r2SCAN meta-GGA gives carbon at a coherent Σ3 (111)[1-10] twin boundary in face-centered cubic rhodium (solute coverage of 1.33 nm⁻²) (remark: this method missed its lab check; the solute's site lies off the boundary plane) a segregation energy from its most stable site in bulk Rh (negative if bound) (most stable site) of 0.00 eV.
rev-vdW-DF2 gives O diffusion toward the bulk at the Ir(111) surface (5.2 O/nm² adlayer (3/cell), weakest-bound atom, subsurface ≤ 2.15 Å deep → 2.15–4.3 Å deep, most stable site of each range, rest on the surface) (remark: not checked against measurements; not the effective barrier, as the route passes a lower minimum that would trap the atom) an energy of the saddle point relative to the starting site (without zero-point energy) of 2.80 eV.
DD-PBE0 on HSE06 geometries predicts that a substitutional sulfur impurity at the nitrogen site complexed with a substitutional titanium impurity at the aluminum site (S_N–Ti_Al) in AlN (charge 0, spin 1, about C3v symmetry, nucleus: Ti with 4 N at 2.04 to 2.42 Å and 1 S at 2.35 Å, part of the defect and with the most spin) has a net spin on the atom (in its Voronoi cell) of 1.478 electrons.
optB88-vdW on rev-vdW-DF2 geometries predicts that an ordered monolayer of the thiol C11H24OS (R-SH → RS* + ½ H2, R = 11-hydroxyundecyl) on adsorbate-free Al(111) surface (remark: this kind of calculation missed its lab check) has a packing density with the lowest energy per molecule (out of 3.63, 4.15 and 4.84) of 3.63 molecules/nm².